GaAlPAs in P3m1 | HSE06 hybrid DFT | V/N: 21.6 Å³/atom
Ga₂AgSe₄ in I-4, tetragonal, Ge atom occupying a Ga lattice site (site 1 of 2), 1 out of 10 | HSE06 hybrid DFT (remark: doubtful: it relaxed to a cell whose proportions differ from the given one's by over 8%) | energy of substitution: -0.10 eV
GaIr₂YSi(100) slab in P4/nmm, tetragonal, d_slab = 10.2 Å | HSE06 hybrid DFT | E_vac − E_F: 4.13 eV
SrBaLi₂Sb₂ in P-3m1, trigonal | DFT-LDA | average electron effective mass: 0.37 m_e
SnZrTeS₃, ultrathin sheet | AM05 (remark: doubtful) | E_vac − E_F: 5.49 eV
GdKS₂(11-20) slab in R-3m, rhombohedral, d_slab = 8.1 Å | DFT (PBEsol) | maximum spin magnetic moment on a single atom: 6.923 Bohr magnetons
CdPb₅Se₆ in C2/m, monoclinic | r2SCAN meta-GGA | minimum interatomic distance: 2.884 Å
Al₄Ir₂Mn, (0001)-oriented film, ≈13-Å-thick layer with the outermost Al substituted by Sn, indices in the ordered crystal's lattice basis | HSE03 (remark: doubtful) | E_vac − E_F: 4.48 eV
MoNbS₂Se₂ in Pm, monoclinic, neutral S vacancy (site 3 of 4), 24-atom simulation cell | r²SCAN+rVV10 | density of electronic states g(E) within roughly 0.4 eV on either side of the Fermi level: 0.481 states/eV per atom
Co₄IrRu(010) slab in Amm2, orthorhombic, d_slab = 3.9 Å | r2SCAN meta-GGA | E_vac − E_F: 4.56 eV
TiAg₂Li₂S₄ in I-42m, tetragonal, Zr atom occupying a Ti lattice site, 1 out of 4 | vdW-DF-C09 (remark: doubtful: it includes the strain energy of another functional's geometry) | energy of substitution: -0.24 eV
LiSbS₂ in R-3, rhombohedral, neutral interstitial Cu atom, 48-atom simulation cell | HSE06 hybrid DFT | calculated largest energy gap near the Fermi level: 1.695 eV | calculated electronic gap between occupied and empty levels: 0.000 eV